Simulation summary

| Crystal | System | Theory | Remark | Reaction energy of the ligand's uptake [eV] |
|---|---|---|---|---|
| adsorbate-free m-HfO₂(1̄11) | reaction Hf(Me2amd)2* + H(Me2amd)(g) → Hf(Me2amd)3* + H* (on O) (Me2amd = N,N'-dimethylacetamidinate) at a top Hf atom (originally bonded to 6 O), 1.31 nm² slab cell | r2SCAN+rVV10 | not checked against measurements; a state may be metastable; crowded by its periodic images; the last uptake includes an O atom's return to its site | -0.16 |
| F-terminated bixbyite Y₂O₃(111) (3.1 F nm⁻²) | reaction YI2* + F* + SiI4(g) → YI3* + SiFI3(g) at a top Y atom (originally bonded to 3 O and 3 F), 1.94 nm² slab cell | RPBE//r2SCAN+rVV10 | not checked against measurements; a state may be metastable | 0.18 |
| GaF3(01-12) at its sixfold site | reaction Ga(HCOO)* + F* + HCOOH(g) → Ga(HCOO)2* + HF(g) at a top Ga atom (originally bonded to 6 F), 2.01 nm² cell | r2SCAN+rVV10 | not checked against measurements; a state may be metastable | -0.45 |
| ScF₃(100) at its fivefold site | reaction Sc(acnac)* + F* + Hacnac(g) → Sc(acnac)2* + HF(g) (acnac = 4-iminopent-2-en-2-olate) at a top Sc atom (originally bonded to 5 F), 1.62 nm² slab cell | r2SCAN+rVV10 | not checked against measurements; a state may be metastable; includes a rearrangement of the surface | 0.72 |